{"compound": "indium gallium aluminum nitride InGa5Al2N8", "space_group": "P-4m2, No. 115", "system": "substitutional P on the N site (next to 1 Al and 3 Ga), substituted fraction x = 1/16", "method": "r2SCAN+rVV10", "substitution energy E_sub [eV]": 2.23}
{"compound": "lanthanum cobalt silicide LaCoSi3", "space_group": "I4mm, No. 107", "system": "(100) surface, d_slab = 8.3 Å", "method": "MVS", "vacuum work function [eV]": 3.88}
{"compound": "Pd2NiAu intermetallic", "space_group": "R-3m, No. 166", "system": "(10-10) surface, d_slab = 4.8 Å", "method": "EAM (force field)", "surface energy per unit area [J/m^2]": 1.47}
{"compound": "calcium lead bromide Ca2PbBr6", "space_group": "C2/m, No. 12", "system": "2D form, 1-layer slab", "method": "r2SCAN+D3(BJ)", "cleavage energy [J/m^2]": 0.17}
{"compound": "PdNiAuIn2 intermetallic", "space_group": "P3m1, No. 156", "system": "(11-20) surface, d_slab = 6.5 Å", "method": "HSE06 hybrid DFT", "vacuum work function [eV]": 4.40}
{"compound": "CaNi3O4", "space_group": "Pm-3n", "method": "SG4", "DOS within ~0.4 eV of E_F [states/eV per atom]": 0.376}
{"compound": "Pt5Sn intermetallic", "space_group": "Cmmm, No. 65", "method": "PET-OMAD-S (machine-learned potential)", "mean atomic volume [Å3/atom]": 15.7}
{"compound": "zirconium titanium tin selenide ZrTi2SnSe8", "space_group": "C2/m, No. 12", "method": "DFT-LDA", "DOS within ~0.4 eV of E_F [states/eV per atom]": 0.310}